Simulation summary

wurtzite GaN, Li_Ga-Sc_Ga pair, spin-polarized, total moment 1 μB at charge state -1 and 0 μB at charge state -2
functional: HISS
remark: from an extrapolated curve; such barriers missed their lab check, and real ones can be far lower
classical hole trapping barrier from configuration-coordinate potential energy curves, defect charge -2 before capture: 0.23 eV

β-Ga2O3 (C2/m), S on O's site next to a vacancy of O, on the O site with 3 Ga neighbours at a mean 1.91 Å and the O site with 4 Ga neighbours at a mean 2.01 Å, net spin 0 μB at charge +2 and 1 μB at charge +1, in a metastable form at charge +1
functional: DD-r2SCAN
remark: one charge is never the lowest (negative U); the host also self-traps holes; such barriers missed their lab check, and real ones can be far lower
classical hole trapping barrier from configuration-coordinate potential energy curves, defect charge +1 before capture: 2.36 eV

4H-SiC (P63mc), Sc_Si-V_C pair, at the h site of C and the k site of Si, spin moment 0 μB in charge state +1 and 1 μB in charge state 0
functional: r2SCAN
remark: from an extrapolated curve; such barriers missed their lab check, and real ones can be far lower
ΔE_b for electron capture, q = +1 (classical, from potential energy curves along the configuration coordinate): 0.68 eV

monoclinic ZrO2 (P21/c), point defect Mg_Zr, spin-polarized, total moment 0 μB at charge state 0 and 1 μB at charge state -1
functional: DD-r2SCAN
remark: one charge is never the lowest (negative U); one vibration describes it poorly; the carrier changes its orbital on the way; from an extrapolated curve; such barriers missed their lab check, and real ones can be far lower
ΔE_b for electron capture, q = 0 (classical, from potential energy curves along the configuration coordinate): 0.00 eV
electron capture barrier from Marcus theory (initial charge state 0): 0.03 eV

β-Si3N4, P_Si-O_i pair, net spin moment: 1 μB for charge -2, 0 μB for charge -3, metastable defect configuration for charge -2
functional: HISS
remark: it has rearranged away from the named sites; one charge is never the lowest (negative U); from an extrapolated curve; such barriers missed their lab check, and real ones can be far lower
classical hole trapping barrier from configuration-coordinate potential energy curves, defect charge -3 before capture: 2.16 eV

wurtzite AlN, Mg_Al-H_i pair, spin-polarized, total moment 1 μB at charge state -1 and 0 μB at charge state -2
functional: r2SCAN
remark: one charge is never the lowest (negative U); the pair isn't bound at some charges; such barriers missed their lab check, and real ones can be far lower
ΔE_b for electron capture, q = -1 (classical, from potential energy curves along the configuration coordinate): 0.18 eV
electron capture barrier from Marcus theory (initial charge state -1): 0.31 eV
Marcus hole-capture barrier, q = -2: 0.24 eV

cubic Y2O3 (Ia-3), point defect N_O, spin-polarized, total moment 1 μB at charge state 0 and 0 μB at charge state -1
functional: HISS
remark: the host also self-traps holes; such barriers missed their lab check, and real ones can be far lower
classical hole trapping barrier from configuration-coordinate potential energy curves, defect charge -1 before capture: 0.99 eV
Marcus hole-capture barrier, q = -1: 0.90 eV

monoclinic HfO2 (P21/c), interstitial W, net spin 1 μB at charge +3 and 0 μB at charge +2
functional: r2SCAN
remark: such barriers missed their lab check, and real ones can be far lower
ΔE_b for electron capture, q = +3 (classical, from potential energy curves along the configuration coordinate): 0.71 eV
electron capture barrier from Marcus theory (initial charge state +3): 0.57 eV

zinc-blende GaAs (F-43m), N_As-H_i pair, net spin moment: 1 μB for charge 0, 0 μB for charge -1, metastable defect configuration for charge 0
functional: HISS
remark: one vibration describes it poorly; the carrier changes its orbital on the way; such barriers missed their lab check, and real ones can be far lower
ΔE_b for electron capture, q = 0 (classical, from potential energy curves along the configuration coordinate): 0.07 eV

cubic In2O3, point defect Br_O, spin-polarized, total moment 0 μB at charge state +3 and 1 μB at charge state +2
functional: HISS
remark: a lower electronic state was found; from an extrapolated curve; such barriers missed their lab check, and real ones can be far lower
ΔE_b for electron capture, q = +3 (classical, from potential energy curves along the configuration coordinate): 0.05 eV

HfZrO4 (Pc), vacancy of O next to interstitial H, on the O site with 1 Hf + 2 Zr neighbours at a mean 2.11 Å, net spin 0 μB at charge -1 and 1 μB at charge -2, in a metastable form at charge -1
functional: HISS
remark: such barriers missed their lab check, and real ones can be far lower
ΔE_b for electron capture, q = -1 (classical, from potential energy curves along the configuration coordinate): 0.01 eV
electron capture barrier from Marcus theory (initial charge state -1): 0.02 eV

diamond cubic Si (Fd-3m), interstitial C, net spin 1 μB at charge +1 and 0 μB at charge 0
functional: DD-r2SCAN
remark: such barriers missed their lab check, and real ones can be far lower
ΔE_b for electron capture, q = +1 (classical, from potential energy curves along the configuration coordinate): 1.34 eV
electron capture barrier from Marcus theory (initial charge state +1): 1.25 eV
Marcus hole-capture barrier, q = 0: 0.12 eV